First-principles data

When the reaction N2H4(g) → N2H3* + H* (dissociative adsorption; N2H3 goes to the Ga atom and H to the N atom) at two bonded surface atoms (bare Ga and bare N) on clean GaN (10-10) (1.32 nm² cell) is calculated with rev-vdW-DF2//r2SCAN+rVV10 (remark: r2SCAN+rVV10 missed its lab check on barriers), the barrier height referenced to the adsorbed state is 0.66 eV, the transition-state energy relative to the separated reactants is -1.35 eV and the barrier for the reverse reaction is 1.53 eV.
When the initial uptake of (2,4-dimethylpentadienyl)(ethylcyclopentadienyl)ruthenium after the inhibitor acetylacetone (enol) (100 Pa; a layer with a one-molecule gap in each cell wherever it stays) on bare TiN(100) versus amorphous SiO2 with 4.1 OH per nm² (precursor at 10 Pa) is calculated with transition-state theory on rev-vdW-DF2//r2SCAN+rVV10 (no better than guessing on published processes) (remark: this method missed its lab check on sticking probabilities; first steps on ideal surfaces, not a film's selectivity; one patch of a glass that a learned potential made; the slab has a lower form; this approach missed its lab check on selectivity; uptake on SiO2 is rough; uptake on TiN(100) may be too low), the base-10 logarithm of the TiN(100)-to-SiO2 uptake rate ratio at 250 °C is -44.9 and the base-10 logarithm of the TiN(100)-to-SiO2 uptake rate ratio at 350 °C is -38.7.
We ran transition-state theory on r2SCAN+rVV10 on tricarbonyl(2,3-dimethylbutadiene)ruthenium adsorbed on a full inhibitor layer of acetic acid (bound by AcOH + NH2* → C2H3O2* + NH3; 4.3 per nm²) on amorphous Si3N4 surface with 4.3 NH2 nm⁻² and 4.3 NH nm⁻² (1.16 nm² cell) (remark: not checked against measurements; one patch of a glass that a learned potential made; the slab has a lower form; with estimated vibrations) and found that its Arrhenius activation energy of molecular desorption at 250 °C is 0.62 eV, its log10 A (s⁻¹), molecular desorption, 250 °C is 18.4, its log10 of the rate constant for non-dissociative desorption in s⁻¹ at 150 °C is 11.0 and its log10 of the rate constant for non-dissociative desorption in s⁻¹ at 250 °C is 12.5.
When a Ga atom (bonded to 5 O at 1.86 to 2.14 Å) in amorphous InGaZnO4 (a-InGaZnO4) (defect-free, quenched sample 7) is calculated with HSE06 on r2SCAN geometries (remark: such values missed their lab check; a learned potential made the glass), the nuclear quadrupole coupling constant C_Q of ⁷¹Ga is 20.2 MHz.
We ran DFT (PBEsol) on the step along [0001] on the (10-10) surface of Ru in P63/mmc (unreconstructed, terrace ending in a close pair of planes, one layer high, from the vicinal (6-1-50) surface with terraces 14.8 Å wide, lowest-energy edge termination in PBEsol, whose least coordinated atom is Ru with 7 neighbours) (remark: the same calculation in r2SCAN+rVV10 missed its lab check) and found that its step energy per repeat unit along the edge is 1083 meV and its step line energy is 255.8 meV/Å.
We ran LDA on r2SCAN geometries on the (111) coherent twin boundary in cubic C in Fd-3m, cubic (with 10×10²⁰ free holes per cm³) (remark: not checked against measurements) and found that its fault energy per unit area is 106 mJ/m².
When V_{P} in zinc-blende InP (charge 0, spin 1/2, about D2d symmetry, nucleus: P with 4 In at 2.56 Å, 6.54 Å from the atom with the most spin, mean of 8 alike) is calculated with DD-PBE0 on HSE06 geometries (remark: this charge is never the stable one; a mean over unlike nuclei or directions), the spin-up minus spin-down electron count in the atom's Voronoi cell is 0.008 electrons.
We ran r2SCAN-D4//ωB97X-D3(BJ) on an intermediate of the gas-phase ligand exchange RhCl(PF3)2 + AlH3 → RhH(PF3)2 + AlH2Cl (singlet, with both the old and the new bonds) (remark: not checked against measurements) and found that its enthalpy relative to the separated reactants at 298 K is -239.7 kJ mol⁻¹.
When a substrate-free TiO2 film (tetragonal rutile, P42/mnm) with (001) orientation and 10 layers of cations (2×2 cell, with 12 H2O taken up on each face per 84 Å² cell) is calculated with r2SCAN on r2SCAN+rVV10 geometries (remark: not checked against measurements; some molecules are loosely bound and turn easily; sensitive to the arrangement of H), the absolute electrostatic potential energy difference between the vacuum regions on either side of the slab is 0.03 eV.
We ran DFT-LDA on polar orthorhombic ZrO2 with Ti substituting for 6.25% of the cations ((111) film at -3% biaxial strain, one quasi-random Zr30Ti2O64 cell, single domain, axis 1 the long one and 3 along the polarization as counted from fluorite) (remark: not checked against measurements) and found that its stiffness tensor element c44 is 88 GPa, its stiffness tensor element c55 is 104 GPa and its stiffness tensor element c66 is 142 GPa.
When a Si dangling bond (backed by three O) near the interface of SiO2 on the polar faces of 4H-SiC (4.6 Å into the amorphous SiO2 from interface 1, the Si face, (0001), of 4H-SiC against SiO2) is calculated with TASK (remark: one site in one model; the same calculation in HSE06 missed its lab check), the E(+1/0) − EV in terms of the 4H-SiC valence band edge is 1.52 eV.
When the F_{O}–F_{i} complex in α-quartz SiO2 (charge 0, atom: F with 1 Si at 1.59 Å, part of the defect, the higher in binding energy of 2 such) is calculated with r2SCAN meta-GGA, the ground-state Bader charge of F is -0.85 e.
We ran rev-vdW-DF2 on the reaction Al(acac)(CH3)* → Al(acac)* + CH3* on Rh(111) (acac: acetylacetonate) (remark: this method missed its lab check) and found that its Ea from the adsorbed reactant is 0.67 eV.
We ran r2SCAN-D4//ωB97X-D3(BJ) on the F⁻ + ReO2F2⁺ ion-pair channel of gas-phase ReO2F3 under electron impact (remark: not checked against measurements) and found that its thermochemical threshold Eth(0 K) is 10.25 eV.
We ran ωB97M(2)//PBE0-D3(BJ) on the gas-phase reaction V(NEtMe)4 + HF → VF(NEtMe)3 + HNEtMe (remark: not checked against measurements) and found that its ΔH(298 K) of reaction is -73.1 kJ mol⁻¹.
When the reaction CNH* → NH* + C* on Mo/N-terminated β-Mo2N(001) is calculated with harmonic transition-state theory on rev-vdW-DF2 (remark: this method missed its lab check on barriers; the saddle has no imaginary mode on a rigid slab), the log10 of the reverse rate constant in s⁻¹ at 300 °C, per site at unit coverages is -9.7.
We ran LAK on r2SCAN geometries on an O atom (bonded to 2 Ga and 1 Zn; 3.62 Å from the defect) at interstitial H (charge +1; as a hydroxyl; nearest metals Ga at 2.3 Å, Zn at 2.5 Å, Zn at 2.9 Å, In at 3.0 Å and In at 3.1 Å) in In-Ga-Zn oxide (amorphous, 2:2:1 metal atomic ratio) (remark: such values missed their lab check; a learned potential made the glass) and found that its C_Q(¹⁷O) is 5.16 MHz.
We ran B2GP-PLYP-D3(BJ)//ωB97X-D3(BJ) on the gas-phase dissociative electron attachment e⁻ + IrMeCl → IrMe⁻ + Cl (remark: not checked against measurements; a ground state's spin is unsure; spin-contaminated) and found that its thermochemical threshold Eth(0 K) is 2.25 eV.
We ran ωB97M-V/C-PCM//B3LYP-D4 on the wet-etch step in which aqueous OH⁻ breaks the SiH-Si dimer backbond of the H-capped Si9 cage cut from Si(100) (3 further explicit waters, etchant at 1 mol/L, associative path) (remark: this method missed its lab check) and found that its Gibbs free energy barrier at 25 °C (largest rise from the reactants or any preceding minimum) is 44.6 kJ mol⁻¹ and its log10 of the Eyring rate constant per bond (s⁻¹) at 25 °C and 1 M etchant is 5.0.
When RhOF⁺ → F⁺ + RhO in the gas phase is calculated with ωB97M-V//ωB97X-D3(BJ) (remark: not checked against measurements), the dissociation energy at 0 K is 11.23 eV.
When an O atom (bonded to 1 In and 2 Ga; 3.92 Å from the defect) at interstitial H (charge +1; as a hydroxyl; nearest metals Ga at 2.4 Å, Ga at 2.5 Å, Ga at 2.8 Å, Ga at 2.8 Å and In at 3.2 Å) in In-Ga-Zn oxide (amorphous, 2:3:1 metal atomic ratio) is calculated with HSE06 on r2SCAN geometries (remark: such values missed their lab check; a learned potential made the glass), the C_Q(¹⁷O) is 5.01 MHz.
We ran r2SCAN on HSE06 geometries on the Al_{Hf}–H_{i} complex in monoclinic HfO2 in P2_1/c, monoclinic (charge -1, spin 1/2, about C1 symmetry, nucleus: Hf with 7 O at 2.06 to 2.28 Å, 3.27 Å from the atom with the most spin) (remark: this charge is never the stable one) and found that its spin-up minus spin-down electron count in the atom's Voronoi cell is 0.095 electrons.
We ran binary-encounter-Bethe (BEB) theory on Hartree-Fock orbitals with an ωB97M-V threshold on gaseous MoOCl4 (name: tetrachlorooxomolybdenum) (remark: not checked against measurements; Hartree-Fock's electronic state may differ from DFT's) and found that its ionization rate constant Kiz for Maxwellian electrons at Te = 2 eV is 1.8e-16 m³/s, its ionization rate constant Kiz for Maxwellian electrons at Te = 3 eV is 2e-15 m³/s, its ionization rate constant Kiz for Maxwellian electrons at Te = 5 eV is 1.7e-14 m³/s and its ionization rate constant Kiz for Maxwellian electrons at Te = 10 eV is 1e-13 m³/s.
We ran HISS on chlorine substituting for oxygen in amorphous gallium zinc oxide with Ga:Zn = 1:5 (at an O site originally bonded to Ga at 1.84 Å, Zn at 1.96 Å, Zn at 2.06 Å, Zn at 2.15 Å) (remark: a learned potential made the glass; not checked against measurements; one site in one model; the ion has left its site, so it's more like an interstitial near a neutral vacancy) and found that its E_CBM - E(+1/−1) is 0.29 eV.
We ran rev-vdW-DF2//r2SCAN+rVV10 on the reaction HfCp(OMe)3 → C8H13HfO3* + H* (by C-H scission; HfCp(OMe)3 = (cyclopentadienyl)trimethoxohafnium) on clean Mo(110) (1.12 nm² cell) (remark: r2SCAN+rVV10 missed its lab check on barriers) and found that its surface reaction barrier starting from the adsorbed state is 0.44 eV and its transition-state energy relative to the separated reactants is -2.45 eV.
We ran r2SCAN+rVV10 on N_{Te} in trigonal Te and found that its Bader charge of the N atom in charge state -1 is -1.19 e.
When a Ga dangling bond (backed by three N) with added Cl near the interface of SiO2 on the polar faces of GaN (0.7 Å into the GaN from interface 1, the Ga face, (0001), of GaN against SiO2) is calculated with TASK (remark: one site in one model; one charge is only metastable; a lower structure may be missing; the passivant also bonds to other atoms; the passivant doesn't stay bonded at the defect; the defect moves or rebonds away from this site; the same calculation in HSE06 missed its lab check), the ε(+2/+1) − E_VBM, GaN is -0.63 eV and the ε(+2/0) − E_VBM, GaN is -0.61 eV.
We ran ωB97M-V//ωB97X-D3(BJ) on the gas-phase dissociative electron attachment e⁻ + InMe2Cl → InMeCl⁻ + CH3 (remark: not checked against measurements) and found that its thermochemical threshold Eth(0 K) is 0.59 eV.
When gaseous Mo(EtCp)(CO)(NO)⁺ (cation of: carbonyl(ethylcyclopentadienyl)(nitrosyl)molybdenum) is calculated with ωB97M-V//ωB97X-D3(BJ), the spin multiplicity of the ground state is 2.
When the gas-phase dissociative electron attachment e⁻ + RhCp(C4H6) → Rh(C4H6)⁻ + Cp (ligand: butadiene) is calculated with r2SCAN-D4//ωB97X-D3(BJ) (remark: not checked against measurements; a ground state's spin is unsure), the thermochemical threshold Eth(0 K) is 3.88 eV.
When a vacuum-separated Hf0.5Zr0.5O2 (011) slab containing 8 cation planes and constructed from the non-centrosymmetric orthorhombic structure (space group Pca2_1) (polar axis c, Hf and Zr in alternate planes, with 1 × (O replaced by N on the positive face and O replaced by F on the negative face) per 37 Å² cell) is calculated with r2SCAN+rVV10 (remark: not checked against measurements), the cation-plane spacing d(7–8), numbered inwards from the face at the positive end of the polarisation is 1.607 Å.
When the reaction O-H* + Mo(PhEt)2 → O-Mo(PhEt)(PhEt·H)* (Mo(PhEt)2 = bis(ethylbenzene)molybdenum) on amorphous Al2O3 with 7.2 OH per nm² (2.22 nm² cell) is calculated with r2SCAN+rVV10 (remark: not checked against measurements; one patch of a glass that a learned potential made; other bonds change too; the slab has a lower form), the ΔEr for forming the adsorbed products from the non-interacting reactants, with the surface annealed is -1.07 eV.